First-principles data

Nb(110) with one Nb atom 2.2 Å below the surface replaced by Zn | r²SCAN+rVV10 on rescaled rev-vdW-DF2 geometries (remark: the same calculation in rev-vdW-DF2 missed its lab check on pure metals) | formation energy of substitutional Zn on the Nb site (referenced to the elemental solids) 0.30 eV | segregation energy relative to the equivalent site 4.6 Å below the surface (negative if this site is favored) 0.34 eV